Calculated properties

compound; space group; system; method; result
TmTi2Ga4; I4/mmm; -; r2SCAN; "occupation n_5d per Tm atom 2.2; centroid of the occupied Tm 5d PDOS (EF = 0) -2.37 eV; occupation n_3d per Ti atom 2.9; centroid of the occupied Ti 3d PDOS (EF = 0) -1.53 eV; occupation n_4s per Ga atom 1.1; centroid of the occupied Ga 4s PDOS (EF = 0) -6.82 eV"
Ti₆IrHg; Pm-3; -; r2SCAN; magnitude of the spin contribution to the titanium magnetic moment in the presence of SOC 0.28 μ_B
gadolinium digermanate (Gd₂Ge₂O₇); P-1; -; r2SCAN; "minimum Ge–O interatomic distance 1.72 Å; minimum Gd–O interatomic distance 2.25 Å"
Ba₂Pb(OH)₆; R-3; -; r2SCAN+rVV10 shifted to the HSE06 gap; "zero-frequency electronic refractive index 1.87; high-frequency dielectric constant 3.49; index of refraction at 589 nm 1.91; birefringence in the long-wavelength limit 0.004; double refraction for 589 nm light 0.003; Abbe number Vd 27"
RbNaTiF₆; P312; -; r2SCAN; "average QTAIM charge of Rb 0.94 e; average QTAIM charge of Na 0.91 e; average QTAIM charge of Ti 2.54 e; average QTAIM charge of F -0.73 e"
Ti₂RuIr; P4/mmm; 193Ir Mössbauer spectroscopy; r2SCAN; Ir Mössbauer isomer shift with respect to iridium metal 1.55 mm/s
Ti2FeRh5B2; P4/mbm; -; r2SCAN; "plasma energy ħω_p 2.91 eV; root-mean-square Fermi velocity 2.82 ×10⁵ m/s; product of electrical resistivity ρ and carrier mean free path λ 17.6 ×10⁻¹⁶ Ω m²; smallest principal plasma frequency 1.56 eV; maximum Drude plasma frequency 4.53 eV; resistivity–mean free path product along the best axis 7.37 ×10⁻¹⁶ Ω m²"
LaPd2Si2; I4/mmm; -; r2SCAN; "CIELAB lightness L* 73; CIELAB a* (+ red, − green) 4; CIELAB yellow-blue coordinate b* 7; chroma in the CIE L*a*b* colour space 8"
Pd2SbTe2; P63/mmc; -; HSE06; theoretical E_gap 0.00 eV
Mg₃Rh₄Al; P4/mmm; -; r2SCAN; "minimum Rh–Al interatomic distance 2.58 Å; minimum Mg–Rh interatomic distance 2.66 Å"
Rb₃K₄O₂I₃; Immm; -; HSE06; "theoretical smallest valence-to-conduction band separation at the same k-point 2.09 eV; theoretical band-gap energy (incl. SOC) 2.08 eV; theoretical direct band gap with SOC 2.08 eV"
Au₈Sn₂Bi; C2/m; -; r2SCAN; "real part ε1 of the complex permittivity for 633 nm light -20; imaginary part of the dielectric function at 633 nm 20"